Simulation summary

compound; space group; case; method; result; experiment
Ta9Nb3In5C8; Pmm2; -; DFT (PBEsol); magnetization M 0.0 μB per atom; -
Pb2ThO4; P4_2/mbc; -; r²SCAN+U; ΔHf -2.4 eV/atom; -
Cu2CdGeTe2Se2; C2; -; HSE06 hybrid DFT; theoretical bandgap 0.8 eV; -
KPb2V3O12; R-3c; -; r²SCAN+U; ΔHf -1.9 eV/atom; -
C11b niobium disilicide; I4/mmm; -; r2SCAN meta-GGA; "crystallographic density Dx 5.63 g cm⁻³; energy relative to the most stable decomposition products 116 meV per atom; E_coh 5.66 eV/atom; D(EF) 0.28 per eV per atom"; NbSi2 (P6222): density = 5.7 g/cm³ (X-ray)
Ni2Pt7; I4/mmm; -; r2SCAN meta-GGA; "maximum magnetic moment on an individual atom 1.11 Bohr magnetons; saturation magnetisation μ_0M_s 0.42 T; abs(P(EF)) 34 %; E(lowest non-FM order) − E(FM) 16 meV per magnetic atom"; -
HfTi2C2As; P6_3/mmc; rich: C; r2SCAN meta-GGA; "surface energy γ of the lowest-energy face in its most stable termination at the carbon-rich limit 1.87 J/m²; Φ (lowest-energy face, lowest-energy termination, C-rich limit) 4.30 eV"; -
vanadyl arsenate (VO(AsO4)); P4/n; -; r2SCAN meta-GGA; ε_elec from r2SCAN 4.57; -
Cs3SbO4; Pmmn; -; HSE06 hybrid DFT; theoretical minimum vertical gap between the valence and conduction bands 4.64 eV; -
Fe2MnGe; Cmcm; -; r2SCAN meta-GGA; "crystallographic density Dx 7.82 g cm⁻³; energy relative to the most stable decomposition products 61 meV per atom; E_coh 4.17 eV/atom; D(EF) 0.70 per eV per atom"; -
Be3WN4; Pmn2_1; -; r2SCAN meta-GGA; ε_elec from r2SCAN 5.86; -
GdFeO3-type NaPaO3; -; -; r2SCAN meta-GGA; "elastic shear modulus 56 GPa; elastic modulus 140 GPa"; -